Formula, Case, Functional, Remark, "ΔEFS, interstitial solute from bulk Cu to the cleaved surface, solute not relocated after cleavage (negative if bound) [eV]"
oxygen at the Σ27 (115)[1-10] symmetric tilt boundary in face-centered cubic copper, 1.00 nm² per solute atom, DFT-r2SCAN, not checked against measurements, -2.02